{"compound": "YCrAl5", "space_group": "P4/mmm", "method": "DFT-r2SCAN", "shear modulus [GPa]": 63.5, "Young's modulus [GPa]": 151, "Poisson ratio": 0.19, "density [g/cm³]": 3.52, "hydrostatic bulk modulus [GPa]": 80.4, "universal anisotropy index": 0.36}